Calculated properties

formula & symmetry & theory & result \\
\hline
ScAgTiSe₄ & Imma & hybrid DFT (HSE06) & theoretical band gap 0.36 eV \\
Li$_{2}$MgCdSb$_{2}$ & P$\bar{4}$m2, #115 & MACE-MPA-0+D3(BJ) (machine-learned potential) & bulk modulus 47 GPa \\